{"formula": "Ag3SbS4", "sg": "Pmn2_1, no. 31", "xc": "G0W0@r2SCAN, with spin-orbit coupling where it matters, at 300 K", "G0W0 electron density-of-states effective mass [m_e]": 0.16}
{"formula": "SnZrSrBaO6", "sg": "F-43m, no. 216", "xc": "G0W0@r2SCAN, with spin-orbit coupling where it matters, at 300 K", "G0W0 electron density-of-states effective mass [m_e]": 0.34}
{"formula": "rhombohedral TiBaO3", "xc": "G0W0@r2SCAN, with spin-orbit coupling where it matters, at 300 K", "G0W0 electron density-of-states effective mass [m_e]": 3.44}
{"formula": "ZnCdGe2P4", "sg": "I-4, no. 82", "xc": "G0W0@r2SCAN, with spin-orbit coupling where it matters, at 300 K", "G0W0 electron density-of-states effective mass [m_e]": 0.48}
{"formula": "TiBa3O5", "sg": "I4/mcm, no. 140", "xc": "G0W0@r2SCAN, with spin-orbit coupling where it matters, at 300 K", "G0W0 electron density-of-states effective mass [m_e]": 1.28}